| Crystal | Space group | Case | Theory | Remark | Result |
|---|---|---|---|---|---|
| LiMnO(AsO4) | P-1, no. 2 | - | r²SCAN+U+rVV10 | - | magnetic moment per atom 0.00 μB per atom |
| (0 0 1)-oriented Ti3Rh2Cd3 surface | P4/mmm, no. 123 | - | r²SCAN | - | workfunction 3.84 eV |
| TiPt5Si | P4/mmm, no. 123 | - | r²SCAN | - | formation energy per atom -0.90 eV per atom |
| Ti4MoCo | Cmmm | (131) surface, slab: large | r²SCAN | - | adsorption energy E_ads of N at the r2SCAN level -3.04 eV |
| ScZr | P-6m2 | - | r²SCAN+rVV10 | - | incompressibility 76 GPa |
| Hf4NiGa | P4/mcc | (001) surface, no spin | PBEsol | - | specific surface energy 2.11 J/m^2 |
| PuCoSi2 | P2_1/m, no. 11 | - | r²SCAN | - | highest magnetic moment on any atom 4.79 Bohr magnetons; net magnetization 0.00 T; spin polarization ratio at the Fermi energy (absolute value) 0.00 %; E(lowest non-FM order) − E(FM) -48 meV per magnetic atom |
| K2Hg2NiBr8 | C2/m, no. 12 | - | r²SCAN+rVV10 | - | incompressibility 17 GPa |
| TiSn2O6 | Cmmm | - | r²SCAN | - | formation energy per atom -2.32 eV per atom |
| V3Mn4Al | Pmmm | neutral Mn vacancy | r²SCAN | - | vacancy-induced Δμ_tot -3.75 Bohr magnetons |
| (1 1 3)-oriented Mg2Cu surface | Fddd, no. 70 | - | r²SCAN | - | specific surface energy 1.11 J/m^2 |
| Ba2Sc2Ge2O | I4/mmm | - | HSE06 | - | calculated band gap 0.00 eV |
| defect chalcopyrite CdGa2Se4 | I-4 | - | r²SCAN | - | ΔE for the lowest-energy site swap of two unlike atoms 0.58 eV |
| SiSe | Pnma | - | r²SCAN+rVV10 | - | theoretical density 4.06 g/cm³; energy above the lowest-energy combination of other phases 404 meV atom⁻¹; atomisation energy per atom 3.73 eV per atom |
| Rb2SeCl4 | P4/mmm, no. 123 | - | r²SCAN | - | incompressibility 12 GPa |
| ZrCoGe | Pnma, no. 62 | - | r²SCAN, from the Fermi surface | - | ⟨ħω_p⟩ 2.32 eV |
| double perovskite barium magnesium tungstate | Fm-3m, no. 225 | - | derived from HSE06, and from the study of self-trapping (r²SCAN, with the carrier's self-interaction removed), with any spin-orbit correction | - | calculated band gap (including any spin-orbit correction) minus the self-trapped electron level depth 3.14 eV |
| La2Cu2Al | Immm, no. 71 | - | r²SCAN+rVV10 | - | volume per atom 22.1 Å^3/atom |
| wolframite-type scandium tantalate | - | - | HSE06+D3 | - | calculated min. direct gap 5.90 eV; calculated E_gap with SO coupling 5.89 eV; theoretical density 7.05 g/cm³; energy above the lowest-energy combination of other phases -80 meV atom⁻¹ |
| alpha-Ti | P63/mmc | (10-11) surface | r²SCAN | on (10−11), with the saddle 0.87 eV below the gas | r²SCAN barrier height E_b for dissociative chemisorption of gaseous H2O 0.00 eV |
| MgS2O7 (magnesium pyrosulfate) | P-1, no. 2 | - | r²SCAN | - | rigidity modulus 21 GPa; modulus of elasticity in tension 54 GPa |
| DyNi5P2 | Immm | - | r²SCAN | 4f moments left out; the magnetic order is undecided | magnetic moment per atom 0.10 μB per atom |
| CaGaO(BO3) | Ccc2, no. 37 | - | HSE06 | - | formation energy per atom -2.60 eV per atom |
| RbHfF5 | Cmce, no. 64 | - | r²SCAN | - | theoretical density 5.71 g/cm³; energy above the lowest-energy combination of other phases -24 meV atom⁻¹; atomisation energy per atom 5.50 eV per atom |